MnPb4 (Fmmm)
functional: PBEsol
remark: not the ground state
ρ: 10.49 g/cm3
mean NN distance: 2.859 Å
cell length a: 6.575 Å
b: 6.609 Å
cell length c: 12.88 Å
mean distance d_avg of the 8 nearest atoms from the Pb site: 3.168 Å

ordered Cs0.25Li0.75TaSe3 (Im-3, no. 204)
functional: r2SCAN
ρ: 6.611 g/cm3
mean NN distance: 2.621 Å
cell length a: 9.715 Å
mean distance d_avg of the 3 nearest atoms from the Se site: 2.578 Å

ZrAuIn (P-43m)
functional: r2SCAN
ρ: 9.454 g/cm3
mean NN distance: 2.809 Å
cell length a: 6.567 Å

GeH3F2NOS (P-1, no. 2), at 0.5 GPa
functional: HSE06+D3
ρ: 2.430 g/cm3
mean NN distance: 1.491 Å
mean distance d_avg of the 3 nearest atoms from the Ge site: 1.515 Å

Co12PdRu3 (P-6m2)
functional: PBEsol
ρ: 10.27 g/cm3
mean NN distance: 2.444 Å
cell length a: 5.107 Å
cell length c: 7.998 Å
mean distance d_avg of the 12 nearest atoms from the Ru site: 2.549 Å

C11H24Cl6Tl2Te2 (P-1, no. 2)
functional: HSE06+D3
ρ: 2.760 g/cm3
mean NN distance: 1.397 Å
cell length a: 6.588 Å
b: 13.14 Å
cell length c: 14.48 Å
mean distance d_avg of the 3 nearest atoms from the Tl site: 2.447 Å

RbAg2TlSe2 (C2/m, no. 12)
functional: HSE06
ρ: 6.403 g/cm3
mean NN distance: 2.914 Å
cell length a: 15.79 Å
b: 9.089 Å
cell length c: 9.595 Å
lattice parameter β (conventional cell): 90.00 °

LaFeSn2 (Cmcm, no. 63)
functional: r2SCAN
ρ: 7.152 g/cm3
mean NN distance: 2.769 Å
cell length a: 4.718 Å
b: 17.72 Å
cell length c: 4.801 Å
mean distance d_avg of the 5 nearest atoms from the Fe site: 2.590 Å

Au5BiO5 (C2/m, no. 12)
functional: r2SCAN
ρ: 12.24 g/cm3
mean NN distance: 2.177 Å
cell length a: 10.54 Å
b: 4.400 Å
cell length c: 7.495 Å
lattice parameter β (conventional cell): 96.19 °

Nb2CrRu (Fm-3m, no. 225)
functional: r2SCAN
ρ: 9.232 g/cm3
mean NN distance: 2.705 Å
cell length a: 6.247 Å
mean distance d_avg of the 8 nearest atoms from the Nb site: 2.705 Å

HfZrVSe6 (R3, no. 146)
functional: rVV10
ρ: 6.066 g/cm3
mean NN distance: 2.611 Å
cell length a: 6.405 Å
cell length c: 18.36 Å
mean distance d_avg of the 3 nearest atoms from the Se site: 2.659 Å

ZrPt5Co2 (I4/mmm), spins alternating (110) planes
functional: PBEsol
ρ: 16.95 g/cm3
mean NN distance: 2.638 Å

Sr2Ir (C2/m)
functional: r2SCAN
ρ: 6.384 g/cm3
mean NN distance: 2.925 Å
cell length a: 11.88 Å
b: 4.551 Å
cell length c: 8.510 Å
lattice parameter β (conventional cell): 123.8 °

CSe2 (P6_3/mmc, no. 194)
functional: r2SCAN+rVV10
ρ: 5.692 g/cm3
mean NN distance: 2.304 Å
cell length a: 3.007 Å
cell length c: 12.66 Å
min. NN distance for C: 2.304 Å

NiCo3 (P4/mmm, no. 123)
functional: PBEsol
ρ: 9.248 g/cm3
mean NN distance: 2.392 Å
mean distance d_avg of the 8 nearest atoms from the Ni site: 2.402 Å

S (C2/m)
functional: r2SCAN+D3(BJ)
ρ: 2.507 g/cm3
cell length a: 4.690 Å
b: 4.690 Å
lattice parameter β (conventional cell): 91.12 °
experimental value: S (octahedral (orthorhombic), Fddd): density 2.07 g/cm³ (273 K)